According to MACE-MPA-0 (machine-learned potential), Sn3PbTe4 (space group Pm-3m) has a formation energy of -0.3 eV/atom.
According to GGA-PBEsol, B5Al3N4As4 (space group R3m) has a formation energy of -0.2 eV/atom.
According to RPA@r²SCAN, ScAgCuAl (space group F-43m) has a formation energy of -0.3 eV/atom.
According to rSCAN, Mo4Ir (space group I4/m) (remark: doubtful: it includes the strain energy of another functional's geometry) has a formation energy of 0.1 eV/atom.